Calculated properties

At the r2SCAN meta-GGA level, AgMgPO4 (space group P-1) shows an electron effective mass m$_{e}$* (14° off the b-axis) of 0.48 mₑ, an effective mass of electrons at an angle of 13° to the normal of the ab plane of 0.66 mₑ and an effective mass of electrons at an angle of 11° to the crystallographic a axis of 0.71 mₑ.
According to r2SCAN shifted to the HSE06 gap, Ba2PrPaO6 (space group P21/c) (remark: 4f levels left out) has a photon energy at which the direct absorption coefficient reaches 1 μm⁻¹ of 6.04 eV, a theoretical offset of the absorption onset above the band gap of 0.67 eV, a photon energy at which the direct absorption coefficient reaches 10 μm⁻¹ of 6.29 eV, a direct-transition absorption coefficient α(589 nm) of 0.00 per μm and a limiting efficiency of a 0.5-micrometre-thick solar cell based on the direct absorption spectrum of 0.0 %.
According to r2SCAN meta-GGA, Sc$_{6}$Sn$_{2}$B (space group Fm-3m, no. 225) has a per-atom electron population of the occupied Sc(3d) states of 1.8, a normalized first moment of the occupied Sc 3d projected density of states about E$_{F}$ of -1.69 eV, a per-atom electron population of the occupied Sn(5s) states of 1.4, a normalized first moment of the occupied Sn 5s projected density of states about E$_{F}$ of -7.86 eV, a per-atom electron population of the occupied Sn(5p) states of 3.5 and a normalized first moment of the occupied Sn 5p projected density of states about E$_{F}$ of -2.56 eV.
According to r2SCAN meta-GGA, ScZr5Al3 (space group P63/mcm) has a volume per atom of 20.6 Å³ per atom.
At the r2SCAN meta-GGA level, CuMg$_{4}$Al$_{9}$Si$_{9}$O$_{36}$ (space group P2, no. 3) shows a bandgap pressure coefficient α$_{P}$ of 5.6 meV/GPa, a theoretical derivative of the band gap with respect to ln V of -0.72 eV, a theoretical volume deformation potential of the minimum direct band gap of -0.72 eV and a bulk modulus of elasticity of 128 GPa.
At the r2SCAN meta-GGA level, the lanthanum chromium boride LaCrB4 (space group Pbam, No. 55) shows a per-atom electron population of the occupied La(5d) states of 2.1, a normalized first moment of the occupied La 5d projected density of states about E$_{F}$ of -3.83 eV, a per-atom electron population of the occupied La(4f) states of 0.2, a normalized first moment of the occupied La 4f projected density of states about E$_{F}$ of -2.53 eV, a per-atom electron population of the occupied Cr(3d) states of 4.9 and a normalized first moment of the occupied Cr 3d projected density of states about E$_{F}$ of -2.43 eV.
At the r2SCAN meta-GGA level, Sr$_{4}$Pt$_{3}$Au (space group Pmm2, no. 25) shows an ε$_{2}$ at 0.5 eV excluding the intraband (Drude) term of 10, an ε$_{2}$ at 0.75 eV excluding the intraband (Drude) term of 7.4, an ε$_{2}$ at 1 eV excluding the intraband (Drude) term of 12, an ε$_{2}$ at 1.25 eV excluding the intraband (Drude) term of 13, an ε$_{2}$ at 1.5 eV excluding the intraband (Drude) term of 12 and an ε$_{2}$ at 2 eV excluding the intraband (Drude) term of 13.
At the r2SCAN+rVV10 level, Sr$_{5}$SnS$_{6}$ (space group C2/m, no. 12) shows an energy offset between the first and second valence bands of 0.95 eV.
According to r2SCAN+U, NiFe$_{3}$Sb$_{2}$(PO$_{4}$)$_{6}$ (space group R3, no. 146) has a mean atoms-in-molecules (AIM) basin volume for Ni of 8.9 Å^3, a mean atoms-in-molecules (AIM) basin volume for Fe of 7.6 Å^3, a mean atoms-in-molecules (AIM) basin volume for Sb of 16.8 Å^3, a mean atoms-in-molecules (AIM) basin volume for P of 2.9 Å^3 and a mean atoms-in-molecules (AIM) basin volume for O of 15.4 Å^3.
At the r2SCAN meta-GGA level, Zr$_{2}$Se$_{2}$S (space group C2/c, no. 15) shows a volume per atom of 22.4 Å³ per atom.
At the r2SCAN+rVV10 level, ZnInGaTeS$_{3}$ (space group P1, no. 1) shows a zinc electric field gradient (V$_{zz}$) of 1.22 ×10²¹ V/m², a quadrupole asymmetry parameter for zinc of 0.37, a modulus of the zinc nuclear quadrupole coupling e²Qq/h of 3.60 MHz, a highest Zn NQR frequency of 1.05 MHz, an indium electric field gradient (V$_{zz}$) of -3.11 ×10²¹ V/m² and a quadrupole asymmetry parameter for indium of 0.04.
According to r2SCAN meta-GGA, ScNiSb (space group P6$_{3}$/mmc, no. 194) has a ρλ product along the least favorable axis of 23.0 ×10⁻¹⁶ Ω m².